Simulation summary

formula & space group & case & functional & remark & result \\
\hline
wurtzite AlN & P63mc & interstitial Mo, neutral, averaged over directions & PBEsol (partly with r2SCAN force constants) + T-matrix and Boltzmann transport & the same calculation in r2SCAN missed its lab check; from a small supercell, whose images affect the defect strongly & concentration of defects at which the phonon thermal conductivity at room temperature falls by 10% 4.1e+18 per cm³; concentration of defects at which the phonon thermal conductivity at room temperature falls by 50% 4.7e+19 per cm³ \\
substitutional nitrogen impurity (N_O) in amorphous In-Ga-Zn-O of composition In:Ga:Zn = 4:1:1 & - & at an O site originally bonded to Zn at 2.02 Å, In at 2.16 Å, In at 2.16 Å, In at 2.39 Å, Fermi level at the conduction band minimum, against ½N2 and ½O2 & DD-PBE0 & a learned potential made the glass; not checked against measurements, and a related check on crystals missed; a single hole may be bound too weakly; one site in one model & E$_f$ (q = 0) 4.73 eV \\
α-Al$_2$O$_3$ & - & Si interstitial & HSE06 & a lower state may be missing; the host's gap may be too narrow; this method missed its lab check & (2-/0) thermodynamic transition level above the valence band edge 7.04 eV; (2-/0) thermodynamic transition level below the conduction band edge 1.07 eV; (4-/2-) thermodynamic transition level above the valence band edge 7.71 eV; (4-/2-) thermodynamic transition level below the conduction band edge 0.40 eV \\
initially bare RuAl(110), after adsorbing 16.0 F per nm² & - & 1.00 nm² cell & r2SCAN+rVV10 & a rebuilt layer, which a real surface needn't reach; r2SCAN+rVV10's magnetism here may be an artefact & q_Ru from Bader analysis before modification, averaged over surface Ru that will bond to 1 added F -1.83 e; mean Bader charge of surface Ru bonded to 1 added F, after modification 0.17 e; mean interatomic distance, prior to modification, along the Ru–Al back bonds that stay intact, for surface Ru binding 1 added F 2.576 angstrom; average length of the unbroken Ru–Al back bonds after surface modification, for surface Ru atoms with 1 added F attached 2.906 angstrom \\
gaseous WCp(CO) & - & name: carbonyl(cyclopentadienyl)tungsten & r2SCAN-D4//ωB97X-D3(BJ) & not checked against measurements; a ground state's spin is unsure; not a one-electron transition, so may not be a spectrum's first strong band; the ion may have a lower form & anion VDE 1.08 eV \\
clean Cu(111) surface & - & C atom (bonded to 2 H and 2 C; one of 2 alike) of intact adsorbed tricarbonyl(1,3-cyclohexadiene)ruthenium, coverage 1.14 per nm² & PBEsol ΔSCF on r2SCAN+rVV10 geometries & its lab check passed, but had no case like this; at best metastable, as a reacted form is lower; the hole is probably overscreened in this small cell; a charge-transfer final state, so the main line may lie higher & C 1s XPS peak position on a Fermi-referenced binding-energy scale calibrated with one measured line 285.29 eV \\
low-density a-InGaZnO$_4$ model with ρ = 5.53 g·cm⁻³ & - & Zn atom (with a share of the trapped electrons; neighbours O at 1.88 Å; H at 1.64 Å; nearest metal In at 2.58 Å; 1.64 Å from the defect) at an O vacancy holding one H (charge -1; as H on metal; the missing O was bonded to 1 Ga and 2 Zn; nearest metals Zn at 1.8 Å, Zn at 2.5 Å, Ga at 2.7 Å, Zn at 3.4 Å and Ga at 3.8 Å) & r2SCAN ΔSCF & not checked against measurements; a learned potential made the glass; metals trap two of the electrons, and in HSE06 such forms are almost never as stable as charge +1; without the cell's charged background, about 0.2 eV higher per unit of positive charge & ΔBE(Zn 2p) relative to the Zn mean in the defect-free film 0.58 eV \\
the gas-phase dissociative electron attachment e⁻ + MoCl3I → MoCl2I⁻ + Cl & - & - & CCSD(T)//ωB97X-D3(BJ) & not checked against measurements; some of this molecule's thresholds have a large triples correction & 0 K thermochemical limit for the reaction 0.74 eV \\